{"formula": "In2S3", "sg": "Cm", "case": "neutral In vacancy, 35-atom cell", "xc": "r2SCAN", "average nearest-neighbor outward relaxation at the defect site [Å]": -0.441, "maximum host-atom displacement [Å]": 1.958}
{"formula": "Hg₄SiSe₆", "sg": "Cc", "case": "neutral vacant Si site (VSi), 44-atom cell", "xc": "HSE06", "average nearest-neighbor outward relaxation at the defect site [Å]": -0.367, "maximum host-atom displacement [Å]": 1.294}
{"formula": "C15 Fe₂Yb", "case": "neutral vacant Fe site (VFe), 24-atom cell", "xc": "PBEsol", "average nearest-neighbor outward relaxation at the defect site [Å]": 0.123, "maximum host-atom displacement [Å]": 0.155}
{"formula": "Li3AlGa2O6", "sg": "Cm", "case": "neutral O vacancy (site 2 of 4), 36-atom cell", "xc": "HSE06", "average nearest-neighbor outward relaxation at the defect site [Å]": 0.126, "maximum host-atom displacement [Å]": 0.361}
{"formula": "Al₄Ni₂IrRu", "sg": "R3̄m", "case": "neutral vacant Ir site (VIr), 32-atom cell", "xc": "r2SCAN", "average nearest-neighbor outward relaxation at the defect site [Å]": -0.074, "maximum host-atom displacement [Å]": 0.074}
{"formula": "Sn₅Si₂Ge₇", "sg": "R3m", "case": "neutral vacant Ge site (VGe) (site 4 of 7), 42-atom cell", "xc": "r2SCAN", "average nearest-neighbor outward relaxation at the defect site [Å]": -0.471, "maximum host-atom displacement [Å]": 0.922}
{"formula": "YSc4AlN6", "sg": "P2/m", "case": "neutral N vacancy (site 4 of 4), 24-atom cell", "xc": "r2SCAN", "average nearest-neighbor outward relaxation at the defect site [Å]": 0.067, "maximum host-atom displacement [Å]": 0.133}
{"formula": "Ga₄In₃P₅As₂", "sg": "Cm", "case": "neutral vacant P site (VP) (site 4 of 5), 42-atom cell", "xc": "r2SCAN", "average nearest-neighbor outward relaxation at the defect site [Å]": -0.248, "maximum host-atom displacement [Å]": 1.031}
{"formula": "RuIr3O8", "sg": "Immm", "case": "neutral O vacancy (site 1 of 3), 24-atom cell", "xc": "r2SCAN", "average nearest-neighbor outward relaxation at the defect site [Å]": -0.108, "maximum host-atom displacement [Å]": 0.190}
{"formula": "LaCrP2O8", "sg": "P-3", "case": "neutral P vacancy, 36-atom cell", "xc": "HSE06", "average nearest-neighbor outward relaxation at the defect site [Å]": 0.153, "maximum host-atom displacement [Å]": 0.553}
{"formula": "Zr₄ScSe₈", "sg": "R3̄m", "case": "neutral Zr antisite on the Se site (ZrSe) (4-fold site), 26-atom cell", "xc": "r2SCAN", "average nearest-neighbor outward relaxation at the defect site [Å]": -0.044, "maximum host-atom displacement [Å]": 0.210}
{"formula": "AuBa₂O₂Cl", "sg": "R3̄m", "case": "neutral vacant Ba site (VBa), 42-atom cell", "xc": "r2SCAN", "average nearest-neighbor outward relaxation at the defect site [Å]": 0.453, "maximum host-atom displacement [Å]": 0.458}
{"formula": "Sn₂ZrSc₃", "sg": "P4̄m2", "case": "neutral vacant Zr site (VZr), 24-atom cell", "xc": "r2SCAN", "average nearest-neighbor outward relaxation at the defect site [Å]": -0.063, "maximum host-atom displacement [Å]": 0.297}
{"formula": "YMg₆Ca", "sg": "P6̄m2", "case": "neutral vacant Mg site (VMg) (site 2 of 2), 48-atom cell", "xc": "r2SCAN", "average nearest-neighbor outward relaxation at the defect site [Å]": 0.000, "maximum host-atom displacement [Å]": 0.384}
{"formula": "Zn₃HgCd₄Se₈", "sg": "P3m1", "case": "neutral vacant Cd site (VCd) (site 4 of 4), 48-atom cell", "xc": "r2SCAN", "average nearest-neighbor outward relaxation at the defect site [Å]": -0.272, "maximum host-atom displacement [Å]": 0.306}
{"formula": "Ir₄Y₂Ge₃Si", "sg": "P4̄m2", "case": "neutral vacant Ir site (VIr) (site 1 of 3), 30-atom cell", "xc": "r2SCAN", "average nearest-neighbor outward relaxation at the defect site [Å]": -0.138, "maximum host-atom displacement [Å]": 0.147}
{"formula": "Mo₃TaSi₂Ge₆", "sg": "Pm", "case": "neutral vacant Mo site (VMo) (next to 7 Ge and 2 Si), 24-atom cell", "xc": "r2SCAN", "average nearest-neighbor outward relaxation at the defect site [Å]": -0.015, "maximum host-atom displacement [Å]": 0.254}
{"formula": "ZnCr₂C", "sg": "P6₃/mmc", "case": "neutral vacant Zn site (VZn), 32-atom cell", "xc": "r2SCAN", "average nearest-neighbor outward relaxation at the defect site [Å]": -0.006, "maximum host-atom displacement [Å]": 0.056}
{"formula": "Fe3Co3Pt2Ni2", "sg": "P4mm", "case": "neutral Fe vacancy (site 2 of 3), 40-atom cell", "xc": "PBEsol", "average nearest-neighbor outward relaxation at the defect site [Å]": -0.061, "maximum host-atom displacement [Å]": 0.216}
{"formula": "AlInPAs", "sg": "I2₁2₁2₁", "case": "neutral vacant Al site (VAl), 32-atom cell", "xc": "r2SCAN", "average nearest-neighbor outward relaxation at the defect site [Å]": -0.136, "maximum host-atom displacement [Å]": 0.218}
{"formula": "Y2Ir4GaGe3", "sg": "P-4m2", "case": "neutral Ga-on-Y antisite, 30-atom cell", "xc": "r2SCAN", "average nearest-neighbor outward relaxation at the defect site [Å]": 0.007, "maximum host-atom displacement [Å]": 0.342}
{"formula": "Ag4Cu3", "sg": "I4mm", "case": "neutral Cu vacancy (site 2 of 3), 35-atom cell", "xc": "r2SCAN", "average nearest-neighbor outward relaxation at the defect site [Å]": -0.020, "maximum host-atom displacement [Å]": 0.096}
{"formula": "C15 Ru₂Pu", "case": "neutral vacant Pu site (VPu), 24-atom cell", "xc": "PBEsol", "average nearest-neighbor outward relaxation at the defect site [Å]": -0.069, "maximum host-atom displacement [Å]": 0.122}
{"formula": "AlSc₃O₆", "sg": "C2/m", "case": "neutral vacant O site (VO) (3-fold site), 40-atom cell", "xc": "r2SCAN", "average nearest-neighbor outward relaxation at the defect site [Å]": 0.103, "maximum host-atom displacement [Å]": 0.230}
{"formula": "V₅B₂P", "sg": "I4/mcm", "case": "neutral vacant P site (Va_{P}), 32-atom cell", "xc": "r2SCAN", "average nearest-neighbor outward relaxation at the defect site [Å]": -0.013, "maximum host-atom displacement [Å]": 0.065}
{"formula": "TiNbW2N4", "sg": "Amm2", "case": "neutral W vacancy (site 1 of 2), 24-atom cell", "xc": "r2SCAN", "average nearest-neighbor outward relaxation at the defect site [Å]": 0.124, "maximum host-atom displacement [Å]": 0.159}
{"formula": "AlWNb₂C₂", "sg": "P6₃mc", "case": "neutral vacant C site (VC) (next to 6 Nb), 48-atom cell", "xc": "r2SCAN", "average nearest-neighbor outward relaxation at the defect site [Å]": -0.001, "maximum host-atom displacement [Å]": 0.063}
{"formula": "ZnHgSeTe", "sg": "R3m", "case": "neutral Zn antisite on the Hg site (ZnHg) (next to 3 Se and 1 Te), 32-atom cell", "xc": "r2SCAN", "average nearest-neighbor outward relaxation at the defect site [Å]": -0.157, "maximum host-atom displacement [Å]": 0.184}
{"formula": "Al₅Ga₃P₆As₂", "sg": "Pm", "case": "neutral vacant P site (VP) (site 1 of 6), 32-atom cell", "xc": "r2SCAN", "average nearest-neighbor outward relaxation at the defect site [Å]": -0.182, "maximum host-atom displacement [Å]": 0.274}
{"formula": "Au₂CaGe₂", "sg": "I4/mmm", "case": "neutral Ca antisite on the Au site (CaAu), 25-atom cell", "xc": "r2SCAN", "average nearest-neighbor outward relaxation at the defect site [Å]": 0.232, "maximum host-atom displacement [Å]": 0.234}
{"formula": "TaNb6Pd", "sg": "I4/mmm", "case": "neutral Pd-on-Ta antisite, 32-atom cell", "xc": "r2SCAN", "average nearest-neighbor outward relaxation at the defect site [Å]": 0.007, "maximum host-atom displacement [Å]": 0.054}
{"formula": "Ti5Ru4Pd", "sg": "P4/mmm", "case": "neutral Ru vacancy (site 1 of 2), 40-atom cell", "xc": "r2SCAN", "average nearest-neighbor outward relaxation at the defect site [Å]": -0.060, "maximum host-atom displacement [Å]": 0.062}